Simulation summary

monoclinic Ca₃IrO₆ (space group No. 14) / r2SCAN meta-GGA / Δa/a_0 in percent at a ΔV/V_0 of 1% 0.35 / percent change in lattice parameter b per 1% change in volume 0.26 / percent change in lattice parameter c per 1% change in volume 0.35
rhombohedral BaTiO3 (space group R3m) / r2SCAN meta-GGA / Δa/a_0 in percent at a ΔV/V_0 of 1% 0.30 / percent change in lattice parameter c per 1% change in volume 0.39
orthorhombic Th(SO₄)(OH)₂ (space group No. 62) / r2SCAN meta-GGA / Δa/a_0 in percent at a ΔV/V_0 of 1% 0.53 / percent change in lattice parameter b per 1% change in volume 0.02 / percent change in lattice parameter c per 1% change in volume 0.45
monoclinic Sr₂GdMoO₆ (space group No. 14) / r²SCAN+U / Δa/a_0 in percent at a ΔV/V_0 of 1% 0.33 / percent change in lattice parameter b per 1% change in volume 0.33 / percent change in lattice parameter c per 1% change in volume 0.34
monoclinic HgCd₂S₃ (space group No. 9) / r²SCAN+rVV10 / Δa/a_0 in percent at a ΔV/V_0 of 1% 0.33 / percent change in lattice parameter b per 1% change in volume 0.34 / percent change in lattice parameter c per 1% change in volume 0.33
La3NiPd2Sn3 (space group P-62m) / r2SCAN meta-GGA / Δa/a_0 in percent at a ΔV/V_0 of 1% 0.37 / percent change in lattice parameter c per 1% change in volume 0.26
orthorhombic Ag₂GeS₃ (space group No. 36) / r2SCAN meta-GGA / Δa/a_0 in percent at a ΔV/V_0 of 1% 0.54 / percent change in lattice parameter b per 1% change in volume 0.18 / percent change in lattice parameter c per 1% change in volume 0.28
monoclinic Ba₂GaGeN (space group No. 11) / r²SCAN+rVV10 / Δa/a_0 in percent at a ΔV/V_0 of 1% 0.28 / percent change in lattice parameter b per 1% change in volume 0.27 / percent change in lattice parameter c per 1% change in volume 0.48
hexagonal TiCoGe (space group No. 189) / r2SCAN meta-GGA / Δa/a_0 in percent at a ΔV/V_0 of 1% 0.39 / percent change in lattice parameter c per 1% change in volume 0.22
6R-calcium disilicide / r2SCAN meta-GGA / Δa/a_0 in percent at a ΔV/V_0 of 1% 0.26 / percent change in lattice parameter c per 1% change in volume 0.48
tetragonal yttrium thiophosphate (space group No. 142) / r2SCAN meta-GGA / Δa/a_0 in percent at a ΔV/V_0 of 1% 0.39 / percent change in lattice parameter c per 1% change in volume 0.23
Cd3BeTe4 (space group I-42m) / r²SCAN+rVV10 / Δa/a_0 in percent at a ΔV/V_0 of 1% 0.33 / percent change in lattice parameter c per 1% change in volume 0.34